Compound	Case	Functional	Remark	¹⁷O NMR quadrupolar coupling parameter C_Q [MHz]	Quadrupolar asymmetry
amorphous Ga2O3 (a-Ga2O3)	O atom (bonded to 3 Ga; 3.43 Å from the defect) at an O vacancy (charge 0; the missing O was bonded to 3 Ga; nearest metals Ga at 2.1 Å, Ga at 2.1 Å, Ga at 2.3 Å, Ga at 3.0 Å and Ga at 3.2 Å)	DFT-r2SCAN	such values missed their lab check; a learned potential made the glass	6.34	0.51